Computed values

We ran r2SCAN on HSE06 geometries on a pair made of strontium incorporated on the hafnium sublattice and tantalum incorporated on the hafnium sublattice (Sr_Hf–Ta_Hf) in m-HfO₂ (charge -2, spin 1/2, about C1 symmetry, nucleus: Hf with 7 O at 2.04 to 2.25 Å, 3.54 Å from the atom with the most spin) and found that its net spin on the atom (in its Voronoi cell) is 0.004 electrons.
We ran r2SCAN on HSE06 geometries on Hf on La's site next to Zr on La's site in hexagonal La2O3 (P-3m1) (charge +1, spin 1/2, about Cs symmetry, nucleus: La with 7 O at 2.38 to 2.89 Å, 3.49 Å from the atom with the most spin, mean of 2 alike) (remark: this charge is never the stable one) and found that its net spin on the atom (in its Voronoi cell) is 0.101 electrons.
When carbon in an interstitial position (Cᵢ) in diamond-cubic Ge (at the measured lattice, charge +1, spin 1/2, about C2v symmetry, nucleus: Ge with 1 C at 1.95 Å and 3 Ge at 2.43 to 2.55 Å, 1.95 Å from the atom with the most spin, mean of 2 alike) is calculated with DD-PBE0 on HSE06 geometries, the net spin on the atom (in its Voronoi cell) is 0.002 electrons.
When platinum incorporated on the zirconium sublattice (Pt_Zr) in baddeleyite (ZrO₂) (charge -3, spin 1/2, about C1 symmetry, nucleus: Pt with 4 O at 2.02 to 2.33 Å and 1 Zr at 2.79 Å, part of the defect and with the most spin) is calculated with DD-PBE0 on HSE06 geometries (remark: this charge is never the stable one), the net spin on the atom (in its Voronoi cell) is 0.632 electrons.
When a pair made of gallium incorporated on the tin sublattice and zinc incorporated on the tin sublattice (Ga_Sn–Zn_Sn) in tetragonal rutile SnO₂ (charge -2, spin 1/2, about Cs symmetry, nucleus: Sn with 6 O at 2.05 to 2.09 Å, 3.63 Å from the atom with the most spin) is calculated with DD-PBE0 on HSE06 geometries, the net spin on the atom (in its Voronoi cell) is 0.000 electrons.
When a pair made of oxygen incorporated on the carbon sublattice and a silicon-on-carbon antisite (O_C–Si_C) in 4H-SiC (4H polytype, charge +1, spin 1/2, on the hexagonal site of C and the quasi-cubic site of C, about Cs symmetry, nucleus: Si with 4 C at 1.85 to 1.88 Å, 2.93 Å from the atom with the most spin, mean of 2 alike) is calculated with DD-PBE0 on HSE06 geometries (remark: this charge is never the stable one), the net spin on the atom (in its Voronoi cell) is 0.022 electrons.
When a pair made of boron on a lattice site and nickel in an interstitial position (B_Si–Niᵢ) in Si-I (charge 0, spin 1/2, about Cs symmetry, nucleus: Si with 4 Si at 2.36 to 2.38 Å, 2.93 Å from the atom with the most spin, mean of 2 alike) is calculated with PBEsol on HSE06 geometries (remark: another electronic state than HSE06's), the net spin on the atom (in its Voronoi cell) is 0.005 electrons.
We ran r2SCAN on HSE06 geometries on a pair made of magnesium incorporated on the silicon sublattice and titanium incorporated on the silicon sublattice (Mg_Si–Ti_Si) in beta-Si₃N₄ (#176) (charge -1, spin 1/2, about C1 symmetry, nucleus: Ti with 4 N at 1.77 to 1.91 Å, part of the defect, 4.59 Å from the atom with the most spin) and found that its net spin on the atom (in its Voronoi cell) is -0.001 electrons.
We ran DFT-HSE06 on manganese incorporated on the hafnium sublattice (Mn_Hf) in hafnon (HfSiO₄) (charge +2, spin 5/2, about Cs symmetry, nucleus: Si with 4 O at 1.60 to 1.64 Å, 3.51 Å from the atom with the most spin) and found that its net spin on the atom (in its Voronoi cell) is -0.017 electrons, its net s spin on the atom (in its PAW sphere) is -0.006 electrons, its net p spin on the atom (in its PAW sphere) is -0.014 electrons and its net d spin on the atom (in its PAW sphere) is -0.001 electrons.
When Si on Al's site next to interstitial N in wurtzite AlN (P63mc) (charge +1, spin 1/2, about Cs symmetry, nucleus: Al with 4 N at 1.87 to 1.89 Å, 4.21 Å from the atom with the most spin, mean of 2 alike) is calculated with r2SCAN on HSE06 geometries, the net spin on the atom (in its Voronoi cell) is 0.002 electrons.
We ran DD-PBE0 on HSE06 geometries on C on P's site next to P on In's site in zinc-blende InP (F-43m) (charge 0, spin 1/2, about Cs symmetry, nucleus: In with 4 P at 2.56 to 2.58 Å, 2.58 Å from the atom with the most spin) and found that its net spin on the atom (in its Voronoi cell) is 0.039 electrons.
We ran DFT-HSE06 on a pair made of arsenic incorporated on the silicon sublattice and gallium incorporated on the silicon sublattice (As_Si–Ga_Si) in quartz (SiO₂) (#154) (charge -1, spin 1/2, about C1 symmetry, nucleus: Si with 4 O at 1.60 to 1.63 Å, 2.96 Å from the atom with the most spin) (remark: this charge is never the stable one) and found that its net spin on the atom (in its Voronoi cell) is 0.000 electrons, its net s spin on the atom (in its PAW sphere) is -0.001 electrons, its net p spin on the atom (in its PAW sphere) is -0.002 electrons and its net d spin on the atom (in its PAW sphere) is 0.001 electrons.